Computed values

With r²SCAN, we obtain for Pd$_{4}$AsS$_{7}$ in P1 a shear modulus G of 31 GPa and a Young's modulus of 77 GPa.

With r²SCAN, we obtain for TaPt$_{2}$ in Pnma an E$_{form}$ of -0.7 eV/atom.

Calculations on the (2-10) surface of La2Tm3Ru2 in P-1 with GGA-PBEsol yield a γ$_{surf}$ of 1.0 J m-2.

With r²SCAN, we obtain for a (101)-oriented ScCoSi surface in Pnma a γ$_{surf}$ of 1.6 J m-2.